crystal & symmetry & functional & remark & result \\
\hline
SrMnC2O6 & P-1 & r2SCAN+U & - & maximum atomic magnetic moment μ_max 4.27 μB; μ_0M_s 0.00 T; magnetic energy difference ΔE = E_other − E_FM (lowest-energy other order) -4 meV per magnetic atom \\
Co9Mn7B4 & Cmmm & r²SCAN & - & maximum atomic magnetic moment μ_max 3.38 μB; μ_0M_s 1.33 T; magnitude of the spin polarization at the Fermi level 47 %; magnetic energy difference ΔE = E_other − E_FM (lowest-energy other order) -31 meV per magnetic atom \\
FeNiN & P4/mmm & r²SCAN & the magnetic order is undecided & maximum atomic magnetic moment μ_max 2.65 μB; μ_0M_s 1.15 T; magnitude of the spin polarization at the Fermi level 24 %; magnetic energy difference ΔE = E_other − E_FM (lowest-energy other order) 2 meV per magnetic atom \\
AlMn3 & P63/mmc & r²SCAN & - & maximum atomic magnetic moment μ_max 3.71 μB; μ_0M_s 0.77 T; magnitude of the spin polarization at the Fermi level 17 %; magnetic energy difference ΔE = E_other − E_FM (lowest-energy other order) -65 meV per magnetic atom \\
CoNiAl3 & P-4c2 & r²SCAN & the magnetic order is undecided & maximum atomic magnetic moment μ_max 0.39 μB; μ_0M_s 0.05 T; magnitude of the spin polarization at the Fermi level 24 %; magnetic energy difference ΔE = E_other − E_FM (lowest-energy other order) 2.8 meV per magnetic atom \\
Cu3ZnO4 & P-1 & r²SCAN & - & maximum atomic magnetic moment μ_max 0.59 μB; μ_0M_s 0.00 T; magnetic energy difference ΔE = E_other − E_FM (lowest-energy other order) -44 meV per magnetic atom \\
iron selenide & I-4m2 & r²SCAN & - & maximum atomic magnetic moment μ_max 3.23 μB; μ_0M_s 0.00 T; magnetic energy difference ΔE = E_other − E_FM (lowest-energy other order) -290.9 meV per magnetic atom \\
CuCo4C4 & P-3m1 & r²SCAN & - & maximum atomic magnetic moment μ_max 1.95 μB; magnitude of the spin polarization at the Fermi level 54 % \\
HfCoYN3 & Pmmn & r²SCAN & - & maximum atomic magnetic moment μ_max 1.88 μB; μ_0M_s 0.00 T; magnetic energy difference ΔE = E_other − E_FM (lowest-energy other order) -53 meV per magnetic atom \\
Cr3SbO6 & R-3 & r2SCAN+U+rVV10 & - & maximum atomic magnetic moment μ_max 2.41 μB; μ_0M_s 0.00 T; magnetic energy difference ΔE = E_other − E_FM (lowest-energy other order) -62.5 meV per magnetic atom \\
PtCoFe6 & Pm-3 & r²SCAN & - & maximum atomic magnetic moment μ_max 2.91 μB; μ_0M_s 2.22 T; magnitude of the spin polarization at the Fermi level 23 %; magnetic energy difference ΔE = E_other − E_FM (lowest-energy other order) 176 meV per magnetic atom \\
NbMn4Si2 & P42/mnm & r²SCAN & - & maximum atomic magnetic moment μ_max 2.61 μB; μ_0M_s 0.00 T; magnitude of the spin polarization at the Fermi level 0.00 %; magnetic energy difference ΔE = E_other − E_FM (lowest-energy other order) -203 meV per magnetic atom \\
MnBaSe2 & Pnma & r²SCAN & - & maximum atomic magnetic moment μ_max 4.17 μB; μ_0M_s 0.00 T; magnetic energy difference ΔE = E_other − E_FM (lowest-energy other order) -102.1 meV per magnetic atom \\
Ni2YLaTe5 & P2/m & r2SCAN+rVV10 & - & maximum atomic magnetic moment μ_max 0.69 μB; μ_0M_s 0.01 T; magnitude of the spin polarization at the Fermi level 5 % \\
MnHgF5 & C2/c & r2SCAN+U+rVV10 & - & maximum atomic magnetic moment μ_max 3.27 μB; μ_0M_s 0.00 T; magnetic energy difference ΔE = E_other − E_FM (lowest-energy other order) -24.4 meV per magnetic atom \\
CuPdVP2 & Pnma & r2SCAN+rVV10 & the magnetic order is undecided & maximum atomic magnetic moment μ_max 0.52 μB; μ_0M_s 0.00 T; magnitude of the spin polarization at the Fermi level 0.00 %; magnetic energy difference ΔE = E_other − E_FM (lowest-energy other order) -2 meV per magnetic atom \\
CoCrO4H2 & R-3m & r2SCAN+U & - & maximum atomic magnetic moment μ_max 2.40 μB; μ_0M_s 0.00 T; magnetic energy difference ΔE = E_other − E_FM (lowest-energy other order) -34 meV per magnetic atom \\
Ba2Fe3CdAs4 & P4/nmm & r²SCAN & - & maximum atomic magnetic moment μ_max 2.94 μB; μ_0M_s 0.00 T; magnitude of the spin polarization at the Fermi level 0.00 %; magnetic energy difference ΔE = E_other − E_FM (lowest-energy other order) -318 meV per magnetic atom \\
NaVSO4F2 & P21/m & r2SCAN+U & - & maximum atomic magnetic moment μ_max 1.54 μB; μ_0M_s 0.00 T; magnetic energy difference ΔE = E_other − E_FM (lowest-energy other order) -2 meV per magnetic atom \\
MnFeF5 & P-1 & r2SCAN+U & - & maximum atomic magnetic moment μ_max 4.15 μB; μ_0M_s 0.00 T; magnetic energy difference ΔE = E_other − E_FM (lowest-energy other order) -86 meV per magnetic atom \\
Ni4HgTl3O14 & R-3m & r²SCAN & - & maximum atomic magnetic moment μ_max 0.18 μB; μ_0M_s 0.00 T; magnetic energy difference ΔE = E_other − E_FM (lowest-energy other order) -10 meV per magnetic atom \\
Tc3VTi6O20 & I41md & r2SCAN+U & - & maximum atomic magnetic moment μ_max 1.60 μB; magnetic energy difference ΔE = E_other − E_FM (lowest-energy other order) -51 meV per magnetic atom \\
VTi3Ca4N8 & P4mm & r²SCAN & - & maximum atomic magnetic moment μ_max 0.58 μB; μ_0M_s 0.00 T; magnetic energy difference ΔE = E_other − E_FM (lowest-energy other order) -51 meV per magnetic atom \\
Li15Mn4O13P7 & P-42m & HSE & - & maximum atomic magnetic moment μ_max 4.18 μB; μ_0M_s 0.00 T; magnetic energy difference ΔE = E_other − E_FM (lowest-energy other order) -369 meV per magnetic atom \\